Calculated properties

formula & symmetry & theory & remark & result \\
\hline
Na2PrSmSe4 & P2/m & HSE06 hybrid DFT & 4f levels left out & theoretical minimum vertical gap between the valence and conduction bands 2.52 eV \\
BaSrAgSn & F-43m & r2SCAN meta-GGA & - & Ba 5d PDOS at E$_F$ (states/eV/Ba atom) 0.50; Sr 4d PDOS at E$_F$ (states/eV/Sr atom) 0.51; Ag 4d PDOS at E$_F$ (states/eV/Ag atom) 0.046; Sn 5s PDOS at E$_F$ (states/eV/Sn atom) 0.017; Sn 5p PDOS at E$_F$ (states/eV/Sn atom) 1.35 \\